rev-vdW-DF2 run on the reaction MoO2F2* → MoOF2* + O* on Mo(110) precovered with 10.7 Si per nm², 1.12 nm² cell (remark: this method missed its lab check on clean surfaces' barriers; the surface itself rearranges; an adsorbed state may be short-lived; the barrier may be too high, as the path starts above the reactants' lowest state) finished: forward activation barrier from the adsorbed reactant = 1.12 eV
HISS run on O vacancy with 2 N in place of 2 O beside it near the interface of amorphous Al2O3 on bixbyite In2O3(001), 0.0 Å away from interface 1, within the bixbyite In2O3 (remark: one site in one model; shallow levels aren't counted; involves a charge at which two N have bonded as N2 or its anion; includes a wider rearrangement of the stack; a charge that is stable in HSE06 wasn't tried in r2SCAN) finished: ground-state defect charge q for εF at the valence-band maximum of In2O3 (bixbyite) = 6 e